At the CCSD(T)//ωB97X-D3(BJ) level, the gas-phase dissociative ionization e⁻ + MoEtCl3 → MoEtCl2 + Cl⁺ + 2 e⁻ (remark: not checked against measurements) shows a 0 K thermochemical limit for the reaction of 16.64 eV. According to optB88-vdW//rev-vdW-DF2, the reaction MoF2* → MoF* + F* on Mo(110) precovered with 10.7 C per nm² (1.12 nm² cell) (remark: the same calculation in rev-vdW-DF2 missed its lab check on clean surfaces' barriers; the surface itself rearranges; the layer rearranges into a lower form than its reference; the layer has a lower arrangement that the search missed; the layer rearranges into a higher form than its reference, and a lower one may exist; may include a further rebuilding of the surface; the saddle is mainly another motion than the bond's breaking) has a reverse E$_a$ relative to isolated adsorbed products of 0.08 eV. At the r²SCAN-D4//PBE0-D3(BJ) level, the gas-phase reaction TaF4(NiPr2) → TaF4(NHiPr) + propene (remark: not checked against measurements) shows a one-step activation enthalpy at 298 K of 224.6 kJ mol⁻¹. At the r²SCAN on r²SCAN+rVV10 geometries level, a Cl atom (in Cl2Mo; bonded to Mo, and to W of the surface; one of 2 alike) of reacted MoCl5 (split into Cl2Mo (on W) and 3 × Cl (on W)) on bare W(110) (coverage 0.88 per nm²) (remark: other products may be lower) shows a Cl Bader charge (ground state) of -0.61 e, a Cl Bader charge (core-hole state, incl. hole charge) of -0.07 e and a core-hole-induced increase in the adsorbate's Bader electron count (overestimates CT) of 0.73. At the rev-vdW-DF2 with HSE06 band edges level, C on O's site in HfSiO4 (I41/amd) (with the pure elements as reservoirs) (remark: not checked against measurements) shows an energy of defect formation with the Fermi level at the gap centre of 8.94 eV and an equilibrium charge state for a mid-gap Fermi level of -1 e. According to transition-state theory on RPBE//r²SCAN+rVV10, the reaction Si-H* + MoCl5 → Si-MoCl4* + HCl (ligand exchange on a hydrogen-ended surface) on Si(100)-(2×1), with one H on each dimer atom (1.18 nm² cell) (remark: not checked against measurements) has a lg(r/s⁻¹) per free surface site, gas → TS, 1 Torr, 100 °C of -20.2, a lg(r/s⁻¹) per free surface site, gas → TS, 1 Torr, 200 °C of -15.9, a lg(r/s⁻¹) per free surface site, gas → TS, 1 Torr, 300 °C of -13.1 and a lg(r/s⁻¹) per free surface site, gas → TS, 1 Torr, 400 °C of -11.1. At the r²SCAN+rVV10//rev-vdW-DF2 level, AlH* dissociation to Al* and H* on the Ru(0001) surface (remark: this method puts whole depositions too far uphill) shows a surface reaction energy ΔE, each adsorbate in its own cell of -0.20 eV. At the LAK with a full core hole on r²SCAN geometries level, an O atom (neighbours Zn at 1.91 Å (which has 4 O), In at 2.03 Å (4 O), In at 2.12 Å (5 O)) in amorphous InGaZnO_x (In/Ga/Zn molar ratio 3/1/2) (defect-free, quenched sample 3, 1 eV broadening, energy scale calibrated to ZnO's measured peak) (remark: such values missed their lab check; a learned potential made the glass) shows an oxygen K-edge photoabsorption onset (defined by σ reaching 0.25 Mb) of 531.42 eV, an intensity-weighted mean energy of the O K-edge absorption (528–548 eV) of 538.32 eV, an energy of the 1st of 2 peaks in the oxygen K-edge X-ray absorption spectrum of 533.3 eV and an energy of the 2nd of 2 maxima in the oxygen K-edge X-ray absorption spectrum of 535.7 eV.